{"compound": "Co5 Ir3 Rh1", "space_group": "Imm2", "method": "DFT (PBEsol)", "remark": "doubtful", "computed energy gap [eV]": 0.00}